Task: estimate the DFT-r2SCAN result for BiY2TlO7 (C2).
Answer: mean atomic volume 14.1 Å³ per atom

Q: What does DFT-r2SCAN give for Zr3PS4 (R-3m)?
A: The compression modulus is 33 GPa.

Q: What does HSE06+D3 give for Cd4OHS3Br (P21/m)?
A: The calculated band gap is 2.39 eV.

Q: What does DFT-r2SCAN give for Ru2AcCaGe2 (Pmma) (no spin)?
A: The theoretical density is 7.56 g/cm^3, the cohesive energy (E_coh) is 4.94 eV per atom and the DOS at EF is 0.507 per eV per atom.

Q: What does HSE06 with spin-orbit coupling where it matters, averaged at 300 K, over all directions give for ZnMgTe2 (I-42d)?
A: The HSE06 mean hole effective mass mh* is 0.64 m₀.

Task: estimate the DFT-HSE06 result for GaInAuAgO4 (Pmma).
Answer: mean atomic volume 13.4 Å³ per atom

Q: What does DFT-r2SCAN give for Hg2Hf3B5 (0001) (P-3m1)?
A: The E_vac − EF is 4.59 eV.

Task: estimate the DFT-r2SCAN result for half-Heusler RuZrTe.
Answer: elastic shear modulus 67 GPa and Young's modulus (Y) 174 GPa

Task: estimate the DFT-HSE06 result for Ag16Be8Ge7RuO32 (I-4).
Answer: theoretical density 6.35 g/cm^3 and energy above the convex hull of competing phases 59 meV per atom

Task: estimate the DFT-r2SCAN result for SnHf3O8 (Pmmm).
Answer: ΔEf -3.29 eV per atom

Q: What does DFT-r2SCAN give for ZnCaGeO4 (010) (Pnma)?
A: The γ_surf is 1.11 J/m^2.

Q: What does DFT-r2SCAN give for IrNi3S8 (P-3m1)?
A: The calculated band gap is 0.00 eV.